First-principles data

compound & case & theory & remark & result \\
\hline
clean tungsten (110) surface & reaction [C2H3O2]* + HfCp2Cl2 → Cl* + [C2H3O2]Hf(C5H5)2Cl* (HfCp2Cl2 = dichlorobis(cyclopentadienyl)hafnium) at a full inhibitor layer of acetic acid (bound by AcOH → C2H3O2* + ½ H2; 7.4 per nm²), less one molecule per cell,, 1.48 nm² periodic slab, gas held at 10 Pa & transition-state theory on optB88-vdW//r2SCAN+rVV10 & not checked against measurements; a structure isn't fully relaxed; an upper limit; from a constrained structure, not a true saddle; the true top may be higher; with estimated vibrations & Arrhenius activation energy at 250 °C, relative to the adsorbed state 1.97 eV; log10(k/s⁻¹) from the adsorbed state at 250 °C -6.9; log10 of the reaction probability at 250 °C -20.3 \\
h-BN-like bulk ZnO (layers kept flat) with 25 cat.% Mg overall and alternating Mg-containing and Mg-free basal planes & Zn$_{36}$Mg$_{12}$O$_{48}$ cell at its equilibrium lattice parameters & r2SCAN+rVV10 & not checked against measurements & a lattice parameter 3.439 angstrom; cell length c 4.345 angstrom \\
loss of one H atom from adsorbed Ti(NH$_3$)I$_4$ to the N/Ti-terminated TiN(100) surface, leaving Ti(NH$_2$)I$_4$* and H* & - & rev-vdW-DF2 & this method missed its lab check & intrinsic activation energy of the surface step, from the adsorbed reactant 1.57 eV \\
W(110)/a-Al$_2$O$_3$/W(110) (+6.2 O/nm²) & W atom (bonded to 2 O at 1.97 to 2.36 Å and 8 W at 2.71 to 3.27 Å; in the electrode's outer plane) in a stack & r²SCAN & one small model of the interface; the stack has a lower, rebuilt form & ground-state atoms-in-molecules (AIM) charge on W 0.66 e \\
gas-phase dissociation Ir(Me-amd)(cod)⁺ → Ir(cod) + Me-amd⁺ (rearranged) & Me-amd: N,N'-dimethylacetamidinato, cod: 1,5-cyclooctadiene & ωB97M-V//ωB97X-D3(BJ) & not checked against measurements & ΔE of dissociation at 0 K 6.63 eV \\
reaction Rh(cyclo[CH2CH2CHCHCH2CHCHCH])(EtCp)* → Rh(EtCp)* + cyclo[CH2CH2CHCHCH2CHCHCH]* on Rh(211) & - & optB88-vdW//rev-vdW-DF2 & the same calculation in rev-vdW-DF2 missed its lab check; close to its periodic image, so may depend on the cell's size; the barrier may be far too high, as the path may not begin at the reactant's lowest pose & intrinsic activation energy of the surface step, from the adsorbed reactant 0.76 eV \\
cubic In$_2$O$_3$ & H-vacancy pair (H$_{\mathrm{i}}$–V$_{\mathrm{In}}$), charge -1, spin 1/2, on the In site with 6 O at a mean 2.19 Å, about C1 symmetry, nucleus: In with 6 O at 2.06 to 2.29 Å, 2.29 Å from the atom with the most spin & DD-PBE0 on HSE06 geometries & this charge is never the stable one; the isotropic part lacks core polarization & Fermi contact hyperfine parameter a of ¹¹⁵In -53.0 MHz; ¹¹⁵In dipolar hyperfine coupling T (A∥ = A$_{iso}$ + 2T) -2.03 MHz \\
reaction SiHF3* → SiHF2* + F* on tetragonal MoSi2(112) & - & non-spin-polarized r2SCAN+rVV10//rev-vdW-DF2 in VASP & the same calculation in rev-vdW-DF2 missed its lab check; these minima needn't be the lowest & forward activation energy from the local minimum immediately preceding the transition state 0.768 eV; reverse barrier from the local minimum just after the transition state 0.900 eV \\